MgRhB in P6_222
functional: DFT (r2SCAN)
B–B nearest-neighbor distance: 1.80 Å
shortest Rh–B bond length: 2.20 Å
shortest Mg–B bond length: 2.46 Å

Mn2Ga3 in P4/m
functional: DFT (r2SCAN)
shortest Mn–Ga bond length: 2.64 Å
Ga–Ga nearest-neighbor distance: 2.65 Å

Rb3La2BiTe6 in C2/m
functional: r2SCAN+rVV10
shortest Bi–Te bond length: 3.17 Å
shortest La–Te bond length: 3.24 Å
shortest Rb–Te bond length: 3.63 Å

LiEuCu2F8 in I422
functional: r2SCAN+U
shortest Cu–F bond length: 1.90 Å
shortest Li–F bond length: 2.30 Å
shortest Eu–F bond length: 2.31 Å

Rh2Pt2Zn in C2/m
functional: DFT (r2SCAN)
shortest Rh–Zn bond length: 2.67 Å
shortest Rh–Pt bond length: 2.70 Å

Sc3Zn2Al3 in Cmcm
functional: DFT (r2SCAN)
shortest Zn–Al bond length: 2.49 Å
shortest Sc–Al bond length: 2.92 Å

Fe2IrGe in F-43m
functional: DFT (r2SCAN)
Fe–Fe nearest-neighbor distance: 2.56 Å
shortest Fe–Ge bond length: 2.56 Å
shortest Fe–Ir bond length: 2.56 Å

TlAgBe2Cl6 in C2/c
functional: DFT (r2SCAN)
shortest Be–Cl bond length: 1.98 Å
shortest Ag–Cl bond length: 2.69 Å
shortest Tl–Cl bond length: 3.19 Å

C13H8BrClFNO in P-1
functional: r2SCAN+rVV10
shortest H–O bond length: 1.03 Å
shortest C–H bond length: 1.08 Å
shortest C–N bond length: 1.29 Å
shortest C–O bond length: 1.33 Å
shortest C–F bond length: 1.35 Å
C–C nearest-neighbor distance: 1.38 Å

TlPb2NpO8 in Cmmm
functional: DFT (r2SCAN)
shortest Np–O bond length: 2.06 Å
shortest Tl–O bond length: 2.15 Å
shortest Pb–O bond length: 2.22 Å

half-Heusler TiIrSn
functional: DFT (r2SCAN)
shortest Ir–Sn bond length: 2.67 Å
shortest Ti–Ir bond length: 2.67 Å

SrCa2Ag9 in R-3m
functional: DFT (r2SCAN)
Ag–Ag nearest-neighbor distance: 2.82 Å
shortest Ca–Ag bond length: 3.28 Å
shortest Sr–Ag bond length: 3.30 Å

CaNiAl3 in I4mm
functional: DFT (r2SCAN)
shortest Ni–Al bond length: 2.36 Å
shortest Ca–Al bond length: 3.12 Å

Rb3Sc3HfS8 in R-3m
functional: r2SCAN+rVV10
shortest Hf–S bond length: 2.56 Å
shortest Sc–S bond length: 2.59 Å
shortest Rb–S bond length: 3.26 Å

CaCu9Ag2 in R-3m
functional: DFT (r2SCAN)
Cu–Cu nearest-neighbor distance: 2.42 Å
shortest Cu–Ag bond length: 2.82 Å
shortest Ca–Cu bond length: 2.86 Å

α-Na3PO4 in P-42_1c
functional: DFT (r2SCAN)
shortest P–O bond length: 1.54 Å
shortest Na–O bond length: 2.21 Å

Fe2P2O7 in C2/m
functional: r2SCAN+U
shortest P–O bond length: 1.52 Å
shortest Fe–O bond length: 2.07 Å

PrFeSi2 in Cmcm
functional: DFT (r2SCAN)
shortest Fe–Si bond length: 2.33 Å
Si–Si nearest-neighbor distance: 2.39 Å
shortest Pr–Si bond length: 3.12 Å

Eu2AuGe3 in Fmmm
functional: DFT (r2SCAN)
Ge–Ge nearest-neighbor distance: 2.45 Å
shortest Au–Ge bond length: 2.50 Å
shortest Eu–Ge bond length: 3.28 Å
shortest Eu–Au bond length: 3.33 Å

Zr2FeAu in P4/mmm
functional: DFT (r2SCAN)
shortest Zr–Fe bond length: 2.79 Å
shortest Zr–Au bond length: 2.97 Å

CuAgAu4 in C2/m
functional: DFT (r2SCAN)
shortest Cu–Au bond length: 2.80 Å
Au–Au nearest-neighbor distance: 2.82 Å
shortest Ag–Au bond length: 2.85 Å

AcRuTlH6 in P3m1
functional: DFT (r2SCAN)
shortest Ru–H bond length: 1.69 Å
shortest Tl–H bond length: 2.55 Å
shortest Ac–H bond length: 2.58 Å

Ir2Te3 in R-3c
functional: DFT (r2SCAN)
shortest Ir–Te bond length: 2.64 Å

Y4CON2 in I4/mmm
functional: DFT (r2SCAN)
shortest Y–C bond length: 2.44 Å
shortest Y–N bond length: 2.46 Å
shortest Y–O bond length: 2.46 Å

ordered V3Sn0.25Ge0.75 in Pmmm
functional: DFT (r2SCAN)
V–V nearest-neighbor distance: 2.25 Å
shortest V–Ge bond length: 2.61 Å
shortest V–Sn bond length: 2.71 Å

Na3Pd3RhO8 in C2/m
functional: DFT (r2SCAN)
shortest Pd–O bond length: 2.00 Å
shortest Rh–O bond length: 2.06 Å
shortest Na–O bond length: 2.21 Å

(AsCl3)3(Cl2) in Cm
functional: r2SCAN+rVV10
Cl–Cl nearest-neighbor distance: 2.00 Å
shortest As–Cl bond length: 2.17 Å

Pd6PtGa2 in Fmmm
functional: DFT (r2SCAN)
shortest Pd–Ga bond length: 2.59 Å
shortest Pd–Pt bond length: 2.70 Å

Li4AlRh3O8 in R-3m
functional: DFT (r2SCAN)
shortest Al–O bond length: 1.93 Å
shortest Rh–O bond length: 2.04 Å
shortest Li–O bond length: 2.12 Å

Cs2SrIrO6 in Fm-3m
functional: DFT (r2SCAN)
shortest Ir–O bond length: 1.87 Å
shortest Sr–O bond length: 2.51 Å
shortest Cs–O bond length: 3.11 Å

BaNiPuS3 in Cmcm
functional: DFT (r2SCAN)
shortest Ni–S bond length: 2.29 Å
shortest Pu–S bond length: 2.68 Å
shortest Ba–S bond length: 3.14 Å

Sc8Ta in I4/mmm
functional: DFT (r2SCAN)
Sc–Sc nearest-neighbor distance: 3.04 Å
shortest Sc–Ta bond length: 3.13 Å